* Si2ON2 (Cmc21), S on O's site: r²SCAN with HSE06 band edges 0–0 transition energy for hole capture starting from charge state -2 5.49 eV, Franck–Condon relaxation energy on hole trapping by the -2 charge state 1.65 eV, avg. phonon energy (h⁺ capture at q = -2) 55 meV, crossing-point barrier for nonradiative multiphonon hole capture by the center in charge state -2 2.23 eV, spectral width of the emission at T = 300 K (h⁺ capture, initial q = -2) 0.80 eV
* cadmoselite (CdSe), tungsten replacing cadmium (WCd): DFT-HSE06 0–0 transition energy for hole capture starting from charge state +1 1.30 eV
* GaAl7N8 (Cm), Cr on Ga's site, an ordered alloy: DFT-HSE06 (remark: this method missed its lab check on levels) zero-phonon line energy E_ZPL for capture of an electron by the defect with charge +1 2.78 eV, dFC (electron capture, initial charge state +1) 0.89 eV, average phonon energy ⟨ħω⟩ for electron trapping at a defect of charge +1 93 meV, Huang–Rhys factor S (lower bound, electron capture, q = +1) 9.6, classical NMP barrier (e⁻ capture, initial charge state +1) 1.01 eV, PL band maximum ħω_max for radiative capture of a CBM electron in charge state +1 1.90 eV
* rutile MgF2 (P42/mnm), interstitial O: DD-RSH-CAM (remark: a lower state may be missing; this method missed its lab check on levels) 0–0 transition energy for hole capture starting from charge state -1 7.92 eV, Franck–Condon relaxation energy on hole trapping by the -1 charge state 4.66 eV, avg. phonon energy (h⁺ capture at q = -1) 45 meV, lower bound on the Huang–Rhys factor S for hole capture in charge state -1 103.4, crossing-point barrier for nonradiative multiphonon hole capture by the center in charge state -1 0.57 eV, peak emission energy Eem for hole capture at charge -1 (if radiative) 3.26 eV
* rutile TiO2 (P42/mnm), interstitial magnesium atom (Mg_i): DD-RSH-CAM (remark: a lower state may be missing; this method missed its lab check on levels) 0–0 transition energy for hole capture starting from charge state +1 3.52 eV, Franck–Condon relaxation energy on hole trapping by the +1 charge state 1.12 eV, avg. phonon energy (h⁺ capture at q = +1) 83 meV, lower bound on the Huang–Rhys factor S for hole capture in charge state +1 13.6, crossing-point barrier for nonradiative multiphonon hole capture by the center in charge state +1 1.28 eV, peak emission energy Eem for hole capture at charge +1 (if radiative) 2.40 eV
* InAl7N8 (Cm), zinc replacing indium (ZnIn), ordered phase of the alloy: r²SCAN with HSE06 band edges + a polaron self-interaction correction (remark: this method missed its lab check on levels) zero-phonon line energy E_ZPL for capture of an electron by the defect with charge 0 3.32 eV, dFC (electron capture, initial charge state 0) 0.53 eV, average phonon energy ⟨ħω⟩ for electron trapping at a defect of charge 0 76 meV, Huang–Rhys factor S (lower bound, electron capture, q = 0) 6.9, classical NMP barrier (e⁻ capture, initial charge state 0) 3.71 eV, emission linewidth at 300 K for electron capture by the 0 charge state 0.50 eV
* alpha-MoTe2, interstitial carbon atom (C_i): DD-RSH-CAM (remark: a lower state may be missing; a charge may not be stable; this method missed its lab check on levels) zero-phonon line energy E_ZPL for capture of an electron by the defect with charge +1 0.86 eV, dFC (electron capture, initial charge state +1) 0.31 eV, average phonon energy ⟨ħω⟩ for electron trapping at a defect of charge +1 34 meV, Huang–Rhys factor S (lower bound, electron capture, q = +1) 8.9, classical NMP barrier (e⁻ capture, initial charge state +1) 0.25 eV, PL band maximum ħω_max for radiative capture of a CBM electron in charge state +1 0.55 eV
* Al7BN8 (Cm), interstitial As, an ordered alloy: DFT-HSE06 (remark: a lower state may be missing; this method missed its lab check on levels) zero-phonon line energy E_ZPL for capture of an electron by the defect with charge +2 2.64 eV, dFC (electron capture, initial charge state +2) 0.93 eV, average phonon energy ⟨ħω⟩ for electron trapping at a defect of charge +2 89 meV, classical NMP barrier (e⁻ capture, initial charge state +2) 0.78 eV, PL band maximum ħω_max for radiative capture of a CBM electron in charge state +2 1.71 eV, emission linewidth at 300 K for electron capture by the +2 charge state 0.70 eV